DFT results

With r²SCAN, we obtain for Eu2BN2Br in R-3m a phonon free energy at 50 K of 61 meV per atom, a phonon free energy at 100 K of 57 meV per atom, a phonon free energy at 200 K of 38 meV per atom, a phonon free energy at 298 K of 11 meV per atom, a phonon free energy at 600 K of -111 meV per atom and a phonon free energy at 1000 K of -327 meV per atom.
With r²SCAN, we obtain for ScZn2 in P63/mmc a phonon free energy at 50 K of 28 meV per atom, a phonon free energy at 100 K of 24 meV per atom, a phonon free energy at 200 K of 5 meV per atom, a phonon free energy at 298 K of -26 meV per atom, a phonon free energy at 600 K of -163 meV per atom and a phonon free energy at 1000 K of -405 meV per atom.
Calculations on Ta3Ge in I-4 with r²SCAN yield a phonon free energy at 50 K of 28 meV per atom, a phonon free energy at 100 K of 23 meV per atom, a phonon free energy at 200 K of 2 meV per atom, a phonon free energy at 298 K of -30 meV per atom, a phonon free energy at 600 K of -171 meV per atom and a phonon free energy at 1000 K of -418 meV per atom.
With r²SCAN, we obtain for NbCoGe in Pnma a phonon free energy at 50 K of 38 meV per atom, a phonon free energy at 100 K of 36 meV per atom, a phonon free energy at 200 K of 22 meV per atom, a phonon free energy at 298 K of -2 meV per atom, a phonon free energy at 600 K of -118 meV per atom and a phonon free energy at 1000 K of -330 meV per atom.
With r2SCAN+rVV10, we obtain for AgIn3P2Se2 in P-4m2 a phonon free energy at 50 K of 29 meV per atom, a phonon free energy at 100 K of 23 meV per atom, a phonon free energy at 200 K of -1 meV per atom, a phonon free energy at 298 K of -35 meV per atom, a phonon free energy at 600 K of -183 meV per atom and a phonon free energy at 1000 K of -439 meV per atom.
With r²SCAN, we obtain for Sm2OSeF2 in P63/m a phonon free energy at 50 K of 43 meV per atom, a phonon free energy at 100 K of 40 meV per atom, a phonon free energy at 200 K of 26 meV per atom, a phonon free energy at 298 K of 2 meV per atom, a phonon free energy at 600 K of -111 meV per atom and a phonon free energy at 1000 K of -320 meV per atom.
Calculations on parawollastonite (monocalcium silicate) in P21/c with r²SCAN yield a phonon free energy at 50 K of 85 meV per atom, a phonon free energy at 100 K of 84 meV per atom, a phonon free energy at 200 K of 77 meV per atom, a phonon free energy at 298 K of 63 meV per atom, a phonon free energy at 600 K of -11 meV per atom and a phonon free energy at 1000 K of -162 meV per atom.
With r²SCAN, we obtain for Tb2Ti2O5S2 in I4/mmm a phonon free energy at 50 K of 58 meV per atom, a phonon free energy at 100 K of 56 meV per atom, a phonon free energy at 200 K of 46 meV per atom, a phonon free energy at 298 K of 27 meV per atom, a phonon free energy at 600 K of -68 meV per atom and a phonon free energy at 1000 K of -251 meV per atom.